Computed values

Bi2GaIn (space group C2/m, monoclinic), (110)-oriented surface, film 8.5 angstroms in thickness by HSE06 (remark: doubtful: it includes the strain energy of another functional's geometry) => surface energy 0.38 J/m^2
TlBeBr3 (space group C2/m, monoclinic), (001)-oriented surface, film 16.3 angstroms in thickness by r2SCAN+rVV10 => surface energy 0.14 J/m^2
Ag6TeO6 (space group R-3, rhombohedral), (11-20)-oriented surface, film 10.3 angstroms in thickness by PBEsol => surface energy 0.67 J/m^2
Pt4Rh (space group R-3m, rhombohedral), (10-11)-oriented surface, film 9.5 angstroms in thickness by PET-OMAD-S (machine-learned potential) => surface energy 2.07 J/m^2
AuSr2N (space group R-3m, rhombohedral), (11-20)-oriented surface, film 7.6 angstroms in thickness by r2SCAN => surface energy 0.73 J/m^2
Mo5NbTi (space group Fmm2, orthorhombic), (010)-oriented surface, film 11.2 angstroms in thickness by r2SCAN+SOC (remark: doubtful: it includes the strain energy of another functional's geometry) => surface energy 2.71 J/m^2
Ni3Pt2 (space group I4/mmm, tetragonal), (110)-oriented surface, film 5.7 angstroms in thickness by HSEsol (remark: doubtful: it includes the strain energy of another functional's geometry) => surface energy 2.07 J/m^2
AlTiN (space group I-4m2, tetragonal), (100)-oriented surface, film 8.3 angstroms in thickness by PBEsol => surface energy 1.23 J/m^2
MoZr2Mg (space group P4/mmm, tetragonal), (110)-oriented surface, film 4.8 angstroms in thickness by PET-MAD-S 1.6 (machine-learned potential) => surface energy 1.60 J/m^2
BiSnSe3 (space group P21/m, monoclinic), (010)-oriented surface, film 6.0 angstroms in thickness by WC (remark: doubtful: it includes the strain energy of another functional's geometry) => surface energy 0.53 J/m^2
TaYN2O (space group Pnma, orthorhombic), (100)-oriented surface, film 5.7 angstroms in thickness by HSE06 => surface energy 1.44 J/m^2
NiCoFe (space group Pnma, orthorhombic), (001)-oriented surface, film 11.2 angstroms in thickness by r2SCAN (remark: doubtful: the cells may differ in a second way, such as a distortion that only some of them made, so their differences needn't come from the stated change) => surface energy 2.03 J/m^2
RhIr8 (space group I4/mmm, tetragonal), (100)-oriented surface, film 16.2 angstroms in thickness by MS-B86bl (remark: doubtful: it includes the strain energy of another functional's geometry) => surface energy 3.34 J/m^2
Cs2ThI6 (space group P-3m1), (0001) surface, 13.7 Å film by r2SCAN => surface energy 0.04 J/m^2
SnCa4P (space group P4/mmm, tetragonal), (101)-oriented surface, film 12.3 angstroms in thickness by r2SCAN => surface energy 0.54 J/m^2
Ag5Pt3 (space group P4/mmm, tetragonal), (110)-oriented surface, film 5.9 angstroms in thickness by r2SCAN => surface energy 1.39 J/m^2
Zn2Au2Sr (space group I4/mmm, tetragonal), (100)-oriented surface, film 4.2 angstroms in thickness by SevenNet-0 (machine-learned potential) => surface energy 0.65 J/m^2
Pb5S4Se (space group I4/m, tetragonal), (100)-oriented surface, film 9.4 angstroms in thickness by PET-MAD-S 1.6 (machine-learned potential) => surface energy 0.30 J/m^2
Mn3Ta2Hf (space group P4/mmm, tetragonal), (110)-oriented surface, film 4.3 angstroms in thickness by r2SCAN+rVV10 (remark: doubtful: it includes the strain energy of another functional's geometry) => surface energy 2.58 J/m^2
WZr2Si2 (space group P4/mbm, tetragonal), (100)-oriented surface, film 13.3 angstroms in thickness by r2SCAN => surface energy 2.65 J/m^2
RbMgSbBr6 (space group P312), (11-20) surface, 7.1 Å film by SOGGA (remark: doubtful: it includes the strain energy of another functional's geometry) => surface energy 0.13 J/m^2
marcasite-type NiSe2 (space group Pnnm), (001) surface, 5.4 Å film by PET-OMat-S (machine-learned potential) => surface energy 0.40 J/m^2
BiBO3 (space group P21/c, monoclinic), (001)-oriented surface, film 7.9 angstroms in thickness by LDA (remark: doubtful: it includes the strain energy of another functional's geometry) => surface energy 0.70 J/m^2
PtIr5 (space group Cmmm, orthorhombic), (010)-oriented surface, film 17.3 angstroms in thickness by HSE06 (remark: doubtful: it includes the strain energy of another functional's geometry) => surface energy 3.65 J/m^2